First-principles data

Crystal & Symmetry & Functional & Result \\
\hline
C12H11NO3S2 & P21 & r2SCAN+SOC & valence-band spin splitting Δ$_{v}$ 2 meV; spin-orbit-induced spin splitting in the conduction band 1 meV \\
BaScTe$_{2}$F & P4/mmm & r2SCAN+SOC & valence-band spin splitting Δ$_{v}$ 0.00 meV; valence-band spin-splitting coefficient α 0.00 eV Å; spin-orbit-induced spin splitting in the conduction band 0.00 meV; SOC-induced spin-splitting parameter α (conduction band) 0.00 eV Å \\
C$_{5}$H$_{4}$N$_{2}$O$_{2}$ & Pnma & r2SCAN+SOC & valence-band spin splitting Δ$_{v}$ 0.00 meV; valence-band spin-splitting coefficient α 0.00 eV Å; spin-orbit-induced spin splitting in the conduction band 0.00 meV; SOC-induced spin-splitting parameter α (conduction band) 0.00 eV Å \\
PdGeSeS$_{2}$ & C2/m & r2SCAN+SOC & valence-band spin splitting Δ$_{v}$ 0.00 meV; valence-band spin-splitting coefficient α 0.00 eV Å; spin-orbit-induced spin splitting in the conduction band 0.00 meV; SOC-induced spin-splitting parameter α (conduction band) 0.00 eV Å \\